First-principles data

PBE+D3(BJ) run on Sb [P63/mmc] (remark: doubtful) finished: density of electronic states g(E) within roughly 0.2 eV on either side of the Fermi level = 0.441 states/eV per atom
optB88-vdW run on GaVS2Se2 [P-6m2] finished: density of electronic states g(E) within roughly 0.2 eV on either side of the Fermi level = 0.708 states/eV per atom, DOS spin polarization near E_F = -35.91 %, largest single-site spin moment (m_max) = 0.937 Bohr magnetons
r²SCAN run on NiSi2 (nickel silicide) [I4/mmm] finished: density of electronic states g(E) within roughly 0.2 eV on either side of the Fermi level = 0.468 states/eV per atom, avg. Fermi velocity v_F = 6.807 10⁵ m/s, E − E_fluorite = 457.0 meV per atom
r²SCAN run on half-Heusler MgCuSn finished: density of electronic states g(E) within roughly 0.2 eV on either side of the Fermi level = 0.332 states/eV per atom, avg. Fermi velocity v_F = 10.21 10⁵ m/s
LDA run on AuGaSTe [R3m] finished: density of electronic states g(E) within roughly 0.2 eV on either side of the Fermi level = 0.105 states/eV per atom
PBEsol run on intermetallic Pd2InBi [Pmn21] finished: density of electronic states g(E) within roughly 0.2 eV on either side of the Fermi level = 0.428 states/eV per atom
LDA run on NiCo2Si6 (nickel cobalt silicide) [P-3m1] finished: density of electronic states g(E) within roughly 0.2 eV on either side of the Fermi level = 0.236 states/eV per atom
PBE run on ScTaGa2As2 (scandium tantalum gallium arsenide) [F222], ε_biax = +1.5% in the (100) plane finished: density of electronic states g(E) within roughly 0.2 eV on either side of the Fermi level = 0.413 states/eV per atom
r2SCAN+rVV10 run on infinite-layer CaCoO2 [P4/mmm] finished: density of electronic states g(E) within roughly 0.2 eV on either side of the Fermi level = 0.632 states/eV per atom, avg. Fermi velocity v_F = 3.143 10⁵ m/s, DOS spin polarization near E_F = -80.08 %, largest single-site spin moment (m_max) = 2.061 Bohr magnetons
rev-vdW-DF2 run on PtSnWTe6 [P3m1] finished: density of electronic states g(E) within roughly 0.2 eV on either side of the Fermi level = 0.620 states/eV per atom
revPBE run on TiCu [P-6m2], at 7.5 GPa finished: density of electronic states g(E) within roughly 0.2 eV on either side of the Fermi level = 1.132 states/eV per atom, avg. Fermi velocity v_F = 2.803 10⁵ m/s
r2SCAN+rVV10 run on TiTa2NbN4 (titanium tantalum niobium nitride) [P2/m], keeping the ZrTa2NbN4 lattice finished: density of electronic states g(E) within roughly 0.2 eV on either side of the Fermi level = 0.457 states/eV per atom
LDA run on PbSi5 (lead silicide) [P3m1] finished: density of electronic states g(E) within roughly 0.2 eV on either side of the Fermi level = 0.159 states/eV per atom
LDA run on WTiS2Se2 [P-6m2] finished: density of electronic states g(E) within roughly 0.2 eV on either side of the Fermi level = 0.239 states/eV per atom
LDA run on hexagonal Co2Ge finished: density of electronic states g(E) within roughly 0.2 eV on either side of the Fermi level = 1.086 states/eV per atom
PBEsol run on SrBaRu2O6 [P4/mmm], -0.5% biaxial strain in the (001) plane finished: density of electronic states g(E) within roughly 0.2 eV on either side of the Fermi level = 0.523 states/eV per atom, DOS spin polarization near E_F = 5.86 %, largest single-site spin moment (m_max) = 1.132 Bohr magnetons, average in-plane stress (σ_xx + σ_yy)/2 (tensile > 0) = -1.992 GPa
WC run on NbMoCN [P3m1] finished: density of electronic states g(E) within roughly 0.2 eV on either side of the Fermi level = 0.314 states/eV per atom
PBE run on Ni4FeRu3 [R-3m], at 5 GPa finished: density of electronic states g(E) within roughly 0.2 eV on either side of the Fermi level = 1.445 states/eV per atom, DOS spin polarization near E_F = -12.88 %, largest single-site spin moment (m_max) = 2.430 Bohr magnetons
revTPSS run on intermetallic ScAg2Al [Fm-3m] finished: density of electronic states g(E) within roughly 0.2 eV on either side of the Fermi level = 0.382 states/eV per atom, avg. Fermi velocity v_F = 6.171 10⁵ m/s
PBE run on HfNbC2 (hafnium niobium carbide) [P-6m2], keeping the TiNbC2 lattice finished: density of electronic states g(E) within roughly 0.2 eV on either side of the Fermi level = 0.619 states/eV per atom, avg. Fermi velocity v_F = 3.268 10⁵ m/s
r²SCAN run on Pt2GeSi [P21] finished: density of electronic states g(E) within roughly 0.2 eV on either side of the Fermi level = 0.274 states/eV per atom
PBE run on Ag [Fm-3m], at 9 GPa finished: density of electronic states g(E) within roughly 0.2 eV on either side of the Fermi level = 0.260 states/eV per atom, avg. Fermi velocity v_F = 14.30 10⁵ m/s
PBE run on intermetallic Ni3Au2Cd3 [Pmmm] (remark: doubtful) finished: density of electronic states g(E) within roughly 0.2 eV on either side of the Fermi level = 0.418 states/eV per atom
PBEsol run on Co2HfSi2 [I4/mmm], -0.8% biaxial strain in the (001) plane finished: density of electronic states g(E) within roughly 0.2 eV on either side of the Fermi level = 0.466 states/eV per atom, elastic strain energy = 1.955 meV per atom, average in-plane stress (σ_xx + σ_yy)/2 (tensile > 0) = -3.067 GPa